Calculated properties

Formula & Space group & System & Theory & Remark & Result \\
\hline
a-In–Ga–Zn–O with cation ratio In:Ga:Zn = 3:1:1 & - & 11 O atoms (those within 4 Å of the defect) at interstitial H (charge -1; as H on metal; nearest metals Zn at 1.6 Å, In at 2.3 Å, In at 2.6 Å, Zn at 3.7 Å and Ga at 3.7 Å) & DFT (r2SCAN) & not checked against measurements; a learned potential made the glass; usually not the lowest form at this charge; includes a lasting rearrangement of the glass; without the cell's charged background, about 0.2 eV higher per unit of positive charge & mean initial-state O 1s binding-energy shift (relative to the same atoms without the defect) -0.13 eV \\
monoclinic Al7BN8 & Cm, #8 & Nb_Al, an ordered alloy, on the 4b site with 4 N neighbours at a mean 1.90 Å & r2SCAN with HSE06 band edges & the carriers may be the host's own; a charge may not be stable & lowest stable charge -2 e \\
amorphous phase of GeS2 & - & reaction S-S + NH3 → S-NH2 + H-S of one molecule with one S-S bond, at one 2.05 Å bond picked for a low transition state and for a low product, with the attacked S bonded to 1 S and 1 Ge, and the leaving S to 1 S and 1 Ge at an angle of 104° to the bond & transition-state theory on r2SCAN+rVV10 & not checked against measurements; a learned potential made the glass; other bonds change too; no tunnelling or back reaction & log10 of the rate per bond in s⁻¹ (in equilibrium with the gas at 1 bar, 400 °C) -1.9; log10 of the rate per bond in s⁻¹ (in equilibrium with the gas at 1 bar, 900 °C) 2.5 \\
splitting of adsorbed IrF into iridium and fluorine adatoms on the (111) face of iridium already covered with 23.3 boron atoms per square nanometer & - & 1.03 nm² cell & harmonic transition-state theory on optB88-vdW//rev-vdW-DF2 & the same calculation in rev-vdW-DF2 missed its lab check on clean surfaces' barriers; the surface itself rearranges; the search may have missed a lower arrangement of the layer & log10 of the forward rate constant in s⁻¹ (200 °C) -0.1; log10 of the forward rate constant in s⁻¹ (300 °C) 2.1; log10 of the forward rate constant in s⁻¹ (400 °C) 3.6; log10 of the backward rate constant in s⁻¹ (300 °C, per site at unit coverages) -6.8 \\
amorphous In-Zn mixed oxide with a molar In-to-Zn ratio of 2:1 & - & H atom (neighbours In at 1.92 Å (which has 5 O), In at 1.97 Å (5 O), In at 2.22 Å (5 O); nearest O at 2.66 and 2.71 Å) at interstitial H (charge -1; as H on metal; nearest metals In at 1.9 Å, In at 2.0 Å, In at 2.2 Å, In at 3.0 Å and Zn at 3.3 Å) & HSE06 on r2SCAN geometries & such values missed their lab check, which had only other elements; a learned potential made the glass; usually not the lowest form at this charge; includes a lasting rearrangement of the glass & quadrupole coupling C_Q of ²H 0.053 MHz; field-gradient asymmetry η 0.45 \\
reaction SiH2Cl2* → SiHCl2* + H* on Si-terminated MnP-type RhSi(011) (axes b < a < c) precovered with 4.4 PF3 per nm² & - & 1.58 nm² cell & RPBE//rev-vdW-DF2 & it binds differently on the clean surface & energy of the transition state less that on the clean surface, both relative to the gas 1.38 eV \\
beta-Si3N4 & - & Ir_Si, charge -2, spin 1/2, about C1 symmetry & hybrid DFT (HSE06) & the ground state is unsure & net spin on all the Ir atoms 0.64 electrons; net spin on all the N atoms 0.28 electrons; net spin on all the Si atoms 0.08 electrons \\
(001) silicon with Hf0.5Zr0.5O2 over an interlayer of SiO2 & - & Hf atom (bonded to 5 O at 2.00 to 2.11 Å; 2.1 Å from the defect's centre; 3.8 Å into the amorphous Hf0.5Zr0.5O2 from the SiO2/Hf0.5Zr0.5O2 interface nearest the channel's lower face) at an O vacancy (charge 0; 2.8 Å into the amorphous Hf0.5Zr0.5O2 from the SiO2/Hf0.5Zr0.5O2 interface nearest the channel's lower face) in a stack & PBEsol ΔSCF on HSE06 geometries & atoms' shifts narrowly missed their lab check; one small model of the interface; a final state kept from drawing electrons into an empty level; the frozen core made Hf's shifts 21% too large in test molecules & core-level Hf 4f binding-energy shift (relative to the mean line inside the amorphous Hf0.5Zr0.5O2 without the defect) -0.61 eV; initial-state part of the Hf 4f shift (relative to the mean line inside the amorphous Hf0.5Zr0.5O2 without the defect) -0.40 eV; final-state (screening) part of the Hf 4f shift (relative to the mean line inside the amorphous Hf0.5Zr0.5O2 without the defect) -0.21 eV \\